TaNbW5Mo (space group R3m), +1.6% biaxial strain in the (0001) plane by LDA => density of states within about 0.2 eV of the Fermi level 0.407 states/eV per atom